First-principles data

Ag3Ba2SrAsSb2 [Amm2] was studied in r2SCAN, where its atomic volume equals 28.6 A^3/atom.

Ba₃SrGe₂O₆ [P-3m1] (-1% biaxial strain in the (10-10) plane) was studied in HSE06, where its atomic volume equals 18.5 A^3/atom.